Simulation summary

Calculations on intermetallic LiCu3 (Pmm2) with rMS-RPBEl (remark: doubtful: it includes the strain energy of another functional's geometry) yield an enthalpy of formation of 0.00 eV/atom.
Calculations on Cu2NiSiO4 (P2/m) ([001] axis strained uniaxially by -0.8%) with PBEsol+DMFT yield a max. long-lived d moment (PM state) of 1.868 Bohr magnetons and a largest instantaneous d-electron local moment of 1.905 Bohr magnetons.